{"formula": "zinc-blende SiGe", "sg": "No. 216", "case": "vacancy-B pair (Va_{Si}–B_{Si}), an ordered alloy, charge 0, spin 1/2, about Cs symmetry, nucleus: Ge with 3 Si at 2.41 to 2.46 Å, 3.7 Å from the atom with the most spin, mean of 2 alike", "xc": "r2SCAN on HSE06 geometries", "spin density integrated over the atom's Voronoi cell [electrons]": 0.062}
{"formula": "Σ11 (554)/(-1-18)[1-10] asymmetric tilt grain boundary in bcc W", "xc": "LAK + Landauer transport", "remark": "the same calculation in r2SCAN missed its lab check", "area-normalized resistance [fΩ m²]": 2.28, "mean electron reflection probability for incidence from the (554) grain [%]": 62.3, "mean electron reflection probability for incidence from the (-1-18) grain [%]": 64.3, "Landauer conductance per unit area [×10¹⁵ S/m²]": 0.2773}
{"formula": "3-hexyne adsorbed on bare α-MoO3(010)", "case": "coverage 0.77 per nm², intact", "xc": "r2SCAN+rVV10", "remark": "electrons probably enter the slab's conduction band, so it's sensitive to the cell and method; a bond of the surface opens", "Q_Bader(adsorbate), net [e]": 1.67, "ΔE_vac on adsorption [eV]": -1.18}
{"formula": "gas-phase dissociation PO(OMe)2 → PO(OMe) + OCH3", "xc": "r2SCAN-D4//ωB97X-D3(BJ)", "remark": "not checked against measurements", "dissociation energy at 0 K [eV]": 1.95}
{"formula": "W substitutional at the Te site of freestanding single-layer 2H-WTe2", "xc": "HSE", "remark": "not checked against measurements", "formation energy when neutral (from bcc W and solid Te) [eV]": 4.88, "formation energy of the neutral defect under W-rich conditions [eV]": 4.68, "formation energy of the neutral defect under Te-rich conditions [eV]": 5.27}
{"formula": "amorphous Si3N4 surface with 4.3 NH2 nm⁻² and 4.3 NH nm⁻²", "case": "dichlorodimethylsilane adsorbed, 1.16 nm² cell", "xc": "HSE06-D3(BJ)//r2SCAN+rVV10", "remark": "not checked against measurements; one patch of a glass that a learned potential made; the slab has a lower form", "adsorption energy for molecular (undissociated) adsorption, negative if favorable [eV]": -0.78}
{"formula": "dissociation of adsorbed CH2NH2 into adsorbed CH2NH and H on Ru(10-15)", "xc": "r2SCAN+rVV10//rev-vdW-DF2", "remark": "the same calculation in rev-vdW-DF2 missed its lab check", "E_TS − E_IS, with the adsorbed reactant as initial state [eV]": 1.12}
{"formula": "dissociation of an isolated TiFCl3 molecule into TiFCl2 and Cl⁻ upon capture of a free electron", "xc": "CCSD(T)//ωB97X-D3(BJ)", "remark": "not checked against measurements; some of this molecule's thresholds have a large triples correction", "thermochemical onset at 0 K [eV]": 0.44}
{"formula": "amorphous In-Ga-Zn-O (In:Ga:Zn = 1:3:2)", "case": "H atom (neighbours Ga at 1.70 Å (which has 4 O), Zn at 1.85 Å (4 O); nearest O at 2.45 and 2.52 Å) at an O vacancy holding one H (charge -1; as H on metal; the missing O was bonded to 3 Ga and 1 Zn; nearest metals Ga at 2.0 Å, Ga at 2.2 Å, Ga at 2.4 Å, Zn at 2.4 Å and Ga at 3.0 Å)", "xc": "r²SCAN", "remark": "such values missed their lab check, which had only other elements; a learned potential made the glass; it may ionize in a larger cell; metals trap two of the electrons, and in HSE06 such forms are almost never as stable as charge +1; includes a lasting rearrangement of the glass", "NQCC C_Q for ²H [MHz]": 0.040, "η_Q": 0.80}
{"formula": "low-density a-InGaZnO4 model with ρ = 5.53 g·cm⁻³", "case": "O atom (bonded to 1 In, 1 Ga and 1 Zn; 3.62 Å from the defect) at an O vacancy (charge 0; the missing O was bonded to 2 In, 1 Ga and 1 Zn; nearest metals Zn at 1.5 Å, Ga at 1.6 Å, In at 2.3 Å, In at 2.6 Å and Zn at 3.8 Å)", "xc": "r²SCAN", "remark": "such values missed their lab check; a learned potential made the glass", "nuclear quadrupole coupling constant C_Q of ¹⁷O [MHz]": -3.85, "η_Q": 0.81}
{"formula": "Ru interstitial in hydrogenated amorphous silicon nitride (a-SiN:H, 20 at.% H)", "case": "charge +2, Fermi level at mid-gap, mean over cells' lowest sites", "xc": "r2SCAN+rVV10 on r2SCAN geometries", "remark": "not checked against measurements; the glass is a bond-switching model; the glass settled further in some cells", "E_sol (ref. bulk Ru) [eV]": 4.08, "incorporation energy relative to an isolated Ru atom [eV]": -2.59}
{"formula": "gas-phase reaction CuCp(NCMe) → CuCp + MeCN", "case": "NCMe: acetonitrile", "xc": "PBE0-D3(BJ)", "d(Cu-N) to the leaving ligand in the reactant [Å]": 1.807, "total Wiberg-Mayer bond order to the leaving ligand": 0.46, "relaxed force constant of the cleaved bond, before cleavage [N/m]": 217, "QTAIM charge of the leaving ligand in the reactant [e]": -0.03, "electronic dissociation energy with fragments kept at their geometries in the reactant [kJ/mol]": 161}
{"formula": "bare RuAl (110) substrate", "case": "C atom (bonded to 3 H and C; one of 2 alike) of intact adsorbed iPrOH, coverage 1.00 per nm²", "xc": "r2SCAN ΔSCF on r2SCAN+rVV10 geometries", "remark": "its lab check passed, but had no case like this", "Fermi-referenced C 1s XPS binding energy calibrated to a single measured peak [eV]": 284.79}
{"formula": "Si3≡C• dangling bond near the SiO2/4H-SiC polar-face interfaces, model 3", "case": "1.0 Å into the 4H-SiC from interface 2, the C face, (000-1), of 4H-SiC against SiO2", "xc": "HSE", "remark": "one site in one model; this method missed its lab check", "C-13 Fermi contact hyperfine constant A_iso of the most spin-polarized atom, charge state 0 [MHz]": 105.6}
{"formula": "Au (gold)", "sg": "No. 225", "case": "isolated 1.91 nm thick (111) slab, 8 atomic layers", "xc": "RPBE on rescaled r2SCAN geometries", "N(E_F) [states/(eV atom)]": 0.300}
{"formula": "AlH(EtCp) adsorbed on Al/Ni-terminated NiAl(110)", "xc": "optB88-vdW//rev-vdW-DF2", "remark": "the same calculation in rev-vdW-DF2 missed its lab check; some starts fell apart, so it may be short-lived", "formation energy, ΔE_form, using solid Al, CH4 gas and H2 gas as references [eV]": 5.49}
{"formula": "S adatom on H-terminated Si(111) (one H per top-layer Si atom)", "case": "coverage 0.87 per nm²", "xc": "ωB97M-V//r2SCAN+rVV10", "remark": "not checked against measurements; at best metastable, as a reacted form is lower in r2SCAN+rVV10; a bond of the surface opens", "electronic adsorption energy ΔE_ads, exothermic negative [eV]": -3.03}
{"formula": "gaseous Sn(dmae)2", "case": "dmae: 2-dimethylaminoethoxo", "xc": "ωB97M-V//PBE0-D3(BJ)", "multiplicity (2S + 1) of the ground state": 1}
{"formula": "gaseous ZrI4", "case": "10 Pa in 100 Pa of N2", "xc": "PBE0-D3(BJ)", "remark": "not checked against measurements", "lg of the equilibrium fraction of formula units occurring as monomers at 100 °C": 0.0, "lg of the equilibrium fraction of formula units occurring as monomers at 200 °C": 0.0, "lg of the equilibrium fraction of formula units occurring as monomers at 300 °C": 0.0, "lg of the equilibrium fraction of formula units occurring as monomers at 400 °C": 0.0}
{"formula": "polar Pca2₁ phase of HfO2 with 6.25 cat.% Ti", "case": "clamped to the polar phase's (111) plane at 0% biaxial strain, in its own lowest orientation, one quasi-random Hf30Ti2O64 cell", "xc": "r²SCAN", "remark": "not checked against measurements", "computed VBM–CBM gap (counting any defect levels) [eV]": 3.38}
{"formula": "Σ29 (423)[11-2] symmetric tilt grain boundary in bcc Nb", "xc": "GGA-PBEsol", "remark": "not checked against measurements", "work of separation, W_sep [J/m^2]": 4.09}
{"formula": "a (100) superlattice of anatase TiO2 and GeO2", "case": "1 and 1 cation planes in turn, stress-free, space group P21/m", "xc": "GGA-PBEsol", "remark": "not checked against measurements", "lowest zone-center optical phonon frequency of the 24-atom cell without LO-TO splitting [1/cm]": 69, "Gamma-point frequency of the top optical branch (24-atom cell, nonanalytic term omitted) [1/cm]": 812}
{"formula": "gaseous IrMe2", "case": "name: dimethyliridium", "xc": "r2SCAN-D4//ωB97X-D3(BJ)", "remark": "not checked against measurements; a ground state's spin is unsure", "AEA [eV]": 1.00, "VDE of the anion [eV]": 0.94}
{"formula": "amorphous In-Ga-Zn-O (In:Ga:Zn = 2:1:2)", "case": "O atom (neighbours Zn at 1.89 Å (which has 4 O), Zn at 2.00 Å (4 O), In at 2.06 Å (6 O), Zn at 2.22 Å (5 O)), defect-free, quenched sample 4, rearranged to a lower form, 1 eV broadening, energy scale calibrated to ZnO's measured peak", "xc": "r2SCAN with half a core hole", "remark": "such values missed their lab check; a learned potential made the glass", "E_onset (O K-edge, σ = 0.25 Mb) [eV]": 531.81, "center of gravity of the O K-edge absorption from 528 to 548 eV [eV]": 538.68, "position of the 1st of 2 absorption peaks at the O K edge [eV]": 535.3, "energy of the 2nd of 2 peaks in the O K-edge XANES [eV]": 540.0}
{"formula": "reaction HCl* + O* → OH* + Cl* on Ru/Si-terminated CsCl-type RuSi(110)", "xc": "RPBE//rev-vdW-DF2", "ΔE‡ from the separately adsorbed reactants [eV]": 0.09}
{"formula": "aqueous conversion of [ZnF(H2O)5]⁺ (octahedral, singlet) to [ZnF(H2O)3]⁺ (tetrahedral, singlet)", "case": "balanced by liquid water", "xc": "LC-ωPBE-D3(BJ)/SMD//B3LYP-D4 with no outer waters", "remark": "not checked against measurements", "ΔG° at 25 °C [kJ/mol]": 3.4}
{"formula": "a-SiO2 with an OH site density of 4.1 sites/nm²", "case": "reaction [C2H3O2]* + MoCl5 → Cl* + [C2H3O2]MoCl4 at a full inhibitor layer of acetic acid (bound by AcOH + OH* → C2H3O2* + H2O; 3.4 per nm²), less one molecule per cell,, 1.45 nm² cell", "xc": "HSE06-D3(BJ)//r2SCAN+rVV10", "remark": "not checked against measurements; one patch of a glass that a learned potential made; the slab has a lower form", "ΔE_rxn (separated reactants → adsorbed products) [eV]": -0.79, "reaction energy including product desorption, relative to the separated reactants [eV]": 0.06}
{"formula": "Al(CH3)ClF adsorbed on Al/Rh-terminated RhAl(110)", "xc": "detailed balance with unit sticking on optB88-vdW//rev-vdW-DF2", "remark": "the same calculation in rev-vdW-DF2 missed its lab check on binding energies; some starts fell apart, so it may be short-lived", "log10 of the rate constant for desorption in s⁻¹ at 200 °C": -2.1, "log10 of the rate constant for desorption in s⁻¹ at 300 °C": 1.3, "log10 of the rate constant for desorption in s⁻¹ at 400 °C": 3.7}
{"formula": "amorphous In-Ga-Zn oxide (In:Ga:Zn = 10:1:1)", "case": "In atom (bonded to 5 O and 1 H; to 5 O without the defect; 1.98 Å from the defect) at interstitial H (charge -1; as H on metal; nearest metals In at 1.8 Å, In at 2.0 Å, Ga at 3.2 Å, In at 3.3 Å and Zn at 3.5 Å)", "xc": "HSE06 on r2SCAN geometries", "remark": "such values missed their lab check, which had only other elements; a learned potential made the glass; usually not the lowest form at this charge", "¹¹⁵In quadrupolar coupling constant C_Q [MHz]": -166}
{"formula": "elementary step Al(CH3CH(CH2)CH3)3* + Ta(CH3)3Cl2* → Al(CH3CH(CH2)CH3)3Cl* + Ta(CH3)3Cl* over Al3Ta(110) with Al termination", "xc": "rev-vdW-DF2", "remark": "this method missed its lab check; an adsorbed state has a lower form, perhaps behind a barrier; a lower minimum lies just before the saddle; the top lies below the separated reactants or products", "ΔE‡ from the separately adsorbed reactants [eV]": -0.37}
{"formula": "CdI2-type hafnium disulphide", "case": "Sn at the S position", "xc": "HSE", "shortest Sn–Hf bond length, q = -1 [Å]": 2.87, "off-center displacement of Sn (charge state -1) [Å]": 0.58}
{"formula": "gaseous Si(NMe2)(OMe)3⁺", "case": "doublet, cation of: (dimethylamino)trimethoxysilane", "xc": "ωB97X-D3(BJ)", "Hirshfeld charge of the silicon atom [e]": 0.60, "Hirshfeld (stockholder) charge on the dimethylamido moiety [e]": 0.55, "Hirshfeld charge on each methoxy ligand [e]": -0.05, "Hirshfeld spin population on the Si atom": 0.03, "NMe2 Hirshfeld spin population": 0.93, "spin population per OMe ligand (Hirshfeld)": 0.02}